Calculated properties

r²SCAN+U+rVV10 gives CrF2 in Pna21 a calculated smallest direct gap of 1.82 eV.

HSE06 predicts that calcium selenogallate in Cc has a calculated smallest direct gap of 3.09 eV.

HSE06 predicts that KBi$_{2}$Cl$_{7}$ in P1 has a calculated smallest direct gap of 3.86 eV.

HSE06 predicts that Na2AuAs in Cmcm has a calculated smallest direct gap of 0.82 eV.

r²SCAN+rVV10 predicts that KAg$_{3}$S$_{2}$ in Fd-3m has a calculated smallest direct gap of 1.78 eV.

HSE06 predicts that Be$_{11}$SiB$_{2}$C$_{4}$ in Pmmn has a calculated smallest direct gap of 0.76 eV.

r2SCAN predicts that SrCrTeO$_{6}$ in P312 has a calculated smallest direct gap of 0.76 eV.

HSE06 gives barium titanate in P2$_{1}$/c a calculated smallest direct gap of 3.78 eV. Experiment gives BaTiO3 (tetragonal, P4mm) a smallest direct gap of 3.05 eV (single crystal, 298 K, from k^2 extrapolation, optical absorption edge).